compound; case; theory; remark; result
elementary step Ru(CH₃C(CH₂)C(CH₂)CH₂)(ads) → Ru(ads) + CH₃C(CH₂)C(CH₂)CH₂(ads) on the Ru(101̄5) surface; -; r2SCAN+rVV10//rev-vdW-DF2; this method puts whole depositions too far uphill; reaction energy at infinite separation of the adsorbed species 0.20 eV
clean stepped Si(001)-2×1 with rebonded SB steps; reaction AsH2C(CH3)3(g) → AsHC(CH3)3* + H* (dissociative adsorption) at the two atoms of the upper terrace's last dimer (bare Si and bare Si), 4.73 nm² cell; RPBE//r2SCAN+rVV10; "not checked against measurements; a bare dimer is flat rather than buckled in some state; a structure isn't fully relaxed; the steps were kept buckled, though a level form with spins is lower in some methods"; ΔE_rxn from the separated reactants to the product -1.51 eV